DFT results

Calculations on mobile electrons in stillwellite-type lead borophosphate with HSE06 with spin–orbit coupling yield a thermoelectric power at 300 K and a carrier density of 1e+18 cm⁻³ of -628 μV K⁻¹, a thermoelectric power at 300 K and a carrier density of 1e+19 cm⁻³ of -430 μV K⁻¹, a thermoelectric power at 300 K and a carrier density of 1e+20 cm⁻³ of -235 μV K⁻¹ and a thermoelectric power at 300 K and a carrier density of 1e+21 cm⁻³ of -71 μV K⁻¹.
With HSE06 with spin–orbit coupling, we obtain for holes in wurtzite beryllium telluride a thermoelectric power at 300 K and a carrier density of 1e+18 cm⁻³ of 366 μV K⁻¹, a thermoelectric power at 300 K and a carrier density of 1e+19 cm⁻³ of 184 μV K⁻¹ and a thermoelectric power at 300 K and a carrier density of 1e+20 cm⁻³ of 82 μV K⁻¹.
Calculations on holes in ZrSn2Se4 [#55] with r2SCAN with spin–orbit coupling (remark: The undoped crystal's own electrons and holes change the coefficient by 10 μV/K or more up to 10¹⁸ per cm³ at 600 K and up to 10¹⁹ at 900 K, and the second set's often at heavier doping and lower temperature too. Those values hang on the gap, and on giving electrons and holes the same relaxation time. r2SCAN usually makes a gap too narrow. HSE06 gives these bands a gap of 0.99 eV) yield a thermoelectric power at 300 K and a carrier density of 1e+18 cm⁻³ of 479 μV K⁻¹, a thermoelectric power at 300 K and a carrier density of 1e+19 cm⁻³ of 283 μV K⁻¹, a thermoelectric power at 300 K and a carrier density of 1e+20 cm⁻³ of 114 μV K⁻¹ and a thermoelectric power at 300 K and a carrier density of 1e+21 cm⁻³ of 36 μV K⁻¹.
Calculations on holes in CeHf3O8 [P1] with r2SCAN with spin–orbit coupling yield a thermoelectric power at 300 K and a carrier density of 1e+18 cm⁻³ of 658 μV K⁻¹, a thermoelectric power at 300 K and a carrier density of 1e+19 cm⁻³ of 460 μV K⁻¹, a thermoelectric power at 300 K and a carrier density of 1e+20 cm⁻³ of 267 μV K⁻¹ and a thermoelectric power at 300 K and a carrier density of 1e+21 cm⁻³ of 110 μV K⁻¹.
With HSE06 with spin–orbit coupling, we obtain for mobile electrons in Ca2BN2F [#62] a thermoelectric power at 300 K and a carrier density of 1e+18 cm⁻³ of -405 μV K⁻¹, a thermoelectric power at 300 K and a carrier density of 1e+19 cm⁻³ of -216 μV K⁻¹, a thermoelectric power at 300 K and a carrier density of 1e+20 cm⁻³ of -96 μV K⁻¹ and a thermoelectric power at 300 K and a carrier density of 1e+21 cm⁻³ of -47 μV K⁻¹.
With r2SCAN with spin–orbit coupling, we obtain for mobile electrons in Ba2HfS4 [#139] a thermoelectric power at 300 K and a carrier density of 1e+18 cm⁻³ of -448 μV K⁻¹, a thermoelectric power at 300 K and a carrier density of 1e+19 cm⁻³ of -251 μV K⁻¹ and a thermoelectric power at 300 K and a carrier density of 1e+20 cm⁻³ of -69 μV K⁻¹.
Calculations on holes in germanium monoxide [#57] with HSE06 with spin–orbit coupling yield a thermoelectric power at 300 K and a carrier density of 1e+18 cm⁻³ of 612 μV K⁻¹, a thermoelectric power at 300 K and a carrier density of 1e+19 cm⁻³ of 414 μV K⁻¹, a thermoelectric power at 300 K and a carrier density of 1e+20 cm⁻³ of 220 μV K⁻¹ and a thermoelectric power at 300 K and a carrier density of 1e+21 cm⁻³ of 61 μV K⁻¹.
With HSE06 with spin–orbit coupling, we obtain for holes in Mg6GeO8 [#225] a thermoelectric power at 300 K and a carrier density of 1e+18 cm⁻³ of 784 μV K⁻¹, a thermoelectric power at 300 K and a carrier density of 1e+19 cm⁻³ of 586 μV K⁻¹, a thermoelectric power at 300 K and a carrier density of 1e+20 cm⁻³ of 389 μV K⁻¹ and a thermoelectric power at 300 K and a carrier density of 1e+21 cm⁻³ of 197 μV K⁻¹.
Calculations on electrons in ZrSnTe4 [Cmc21] with r2SCAN with spin–orbit coupling (remark: The undoped crystal's own electrons and holes change the coefficient by 10 μV/K or more up to 10¹⁹ per cm³ at 600 K and up to 10²⁰ at 900 K, and the second set's often at heavier doping and lower temperature too. Those values, of which some even have their sign reversed, hang on the gap, and on giving electrons and holes the same relaxation time. r2SCAN usually makes a gap too narrow. HSE06 gives these bands a gap of 0.50 eV) yield a thermoelectric power at 300 K and a carrier density of 1e+18 cm⁻³ of -471 μV K⁻¹, a thermoelectric power at 300 K and a carrier density of 1e+19 cm⁻³ of -284 μV K⁻¹, a thermoelectric power at 300 K and a carrier density of 1e+20 cm⁻³ of -126 μV K⁻¹ and a thermoelectric power at 300 K and a carrier density of 1e+21 cm⁻³ of -29 μV K⁻¹.
Calculations on holes in potassium tetrafluoroaluminate [#123] with HSE06 with spin–orbit coupling (remark: The holes are so heavy that they may hop rather than move in bands, which the calculation assumes) yield a thermoelectric power at 300 K and a carrier density of 1e+18 cm⁻³ of 811 μV K⁻¹, a thermoelectric power at 300 K and a carrier density of 1e+19 cm⁻³ of 613 μV K⁻¹, a thermoelectric power at 300 K and a carrier density of 1e+20 cm⁻³ of 415 μV K⁻¹ and a thermoelectric power at 300 K and a carrier density of 1e+21 cm⁻³ of 226 μV K⁻¹.
Calculations on electrons in Cs2ZrO3 [Cmcm] with HSE06 with spin–orbit coupling yield a thermoelectric power at 300 K and a carrier density of 1e+18 cm⁻³ of -506 μV K⁻¹, a thermoelectric power at 300 K and a carrier density of 1e+19 cm⁻³ of -313 μV K⁻¹, a thermoelectric power at 300 K and a carrier density of 1e+20 cm⁻³ of -150 μV K⁻¹ and a thermoelectric power at 300 K and a carrier density of 1e+21 cm⁻³ of -44 μV K⁻¹.
Calculations on mobile electrons in Ag4Bi2O5 [#52] with HSE06 hybrid DFT yield a thermoelectric power at 300 K and a carrier density of 1e+18 cm⁻³ of -595 μV K⁻¹, a thermoelectric power at 300 K and a carrier density of 1e+19 cm⁻³ of -397 μV K⁻¹, a thermoelectric power at 300 K and a carrier density of 1e+20 cm⁻³ of -203 μV K⁻¹ and a thermoelectric power at 300 K and a carrier density of 1e+21 cm⁻³ of -47 μV K⁻¹.